Computed values

α-cristobalite SiO2(101) with 4.9 single silanols per nm², band of the bend of OH bonded to Hf and Si (one mode per cell) at the reacting site after the step O-HfCl3* + O → O-HfOCl2* + Cl (earlier: HfCl4 binds at O-H and loses Cl as HCl), 1.6 nm² cell; rev-vdW-DF2 (remark: not checked against measurements; the product may have lower forms); IR band intensity per simulation cell (electric field along the surface normal) 190 km/mol
Si(111) slab with H atoms on the remaining surface sites, band of the antisymmetric deformation of BH3 bonded to Si (the lower in wavenumber of 2 such; one mode per cell) at the reacting site after the step B2H6(g) → BH3* + BH3(g) (at two neighbouring top atoms (bare Si and bare Si)), slab model with a cell area of 1.2 nm²; r2SCAN+rVV10 (remark: not checked against measurements; the product may have lower forms); IR band intensity per simulation cell (electric field along the surface normal) 3.9 km/mol